Computed values

DFT (r2SCAN) gives ScAg4In (space group F-43m) a mean atoms-in-molecules (AIM) basin volume for Sc of 13.2 Å^3, a mean atoms-in-molecules (AIM) basin volume for Ag of 19.4 Å^3 and a mean atoms-in-molecules (AIM) basin volume for In of 24.3 Å^3. DFT (r2SCAN) gives Hg2Mo5O16 (space group #13) an electron effective mass of 3.60 m_0. DFT (r2SCAN) predicts that Hf2CuGa3 (space group #8) has a plasma energy ħω_p of 3.69 eV, an rms Fermi velocity ⟨v_F²⟩^(1/2) of 5.04 ×10⁵ m/s, a bulk resistivity × electron mean free path of 18.8 ×10⁻¹⁶ Ω m², a plasma frequency along the direction where it is lowest of 3.04 eV, a maximum plasma frequency of 4.36 eV and a ρ0λ along the best axis of 14.1 ×10⁻¹⁶ Ω m². DFT (r2SCAN) predicts that Nb3Mn2Ru (space group #123) has a product of resistivity and electron mean free path along the least favourable axis of 19.0 ×10⁻¹⁶ Ω m².